At the LAK on r2SCAN geometries level, an O atom (bonded to 1 In and 2 Ga; 3.06 Å from the defect) at interstitial H (charge -1; as a hydroxyl; nearest metals Ga at 2.3 Å, Ga at 2.5 Å, In at 2.7 Å, Ga at 2.9 Å and In at 3.1 Å) in amorphous In-Ga oxide (In:Ga = 1:2) (remark: such values missed their lab check; a learned potential made the glass; metals trap two of the electrons, and in HSE06 such forms are almost never as stable as charge +1) shows a quadrupole coupling C_Q of ¹⁷O of 4.66 MHz.